Calculated properties

Q: What does DFT-HSE06 give for orthorhombic Cu2SiSe3 in Cmc21, orthorhombic?
A: The formation energy is -0.42 eV per atom.

Task: estimate the DFT (LDA) result for tetragonal Cs3RbN6Cl2 in P4, tetragonal.
Answer: formation energy -1.01 eV per atom

Q: What does DFT (LDA) give for tetragonal RbNaZn2P2 in P4mm, tetragonal?
A: The formation energy is -0.41 eV per atom.

Q: What does MS-B86bl give for trigonal NaInSnF6 in P312, trigonal?
A: The formation energy is -2.29 eV per atom.

Q: What does DFT-HSE06 give for CeScSi in I4/mmm (remark: doubtful: it includes the strain energy of another functional's geometry)?
A: The formation energy is -0.89 eV per atom.

Q: What does DFT-HSE06 give for trigonal ZrNb3C2P2 in P3m1, trigonal?
A: The formation energy is -1.05 eV per atom.

Task: estimate the PET-MAD-S 1.6 (machine-learned potential) result for orthorhombic La2RuCuZn4 in Amm2, orthorhombic.
Answer: formation energy -0.35 eV per atom

Q: What does DFT-r2SCAN give for Th3P4-type Ti3N4?
A: The formation energy is -1.48 eV per atom.

Q: What does PET-MAD-S 1.6 (machine-learned potential) give for rhombohedral BaSrIrGa in R3m, rhombohedral?
A: The formation energy is -0.53 eV per atom.

Task: estimate the optB88-vdW result for cubic PtGeS in P213, cubic.
Answer: formation energy -0.69 eV per atom

Q: What does mBEEF give for tetragonal ordered HfIn0.5Al0.5 in I-4m2, tetragonal?
A: The formation energy is -0.29 eV per atom.

Q: What does DFT-PBEsol give for monoclinic Sr2HfZrO6 in Cm, monoclinic?
A: The formation energy is -3.30 eV per atom.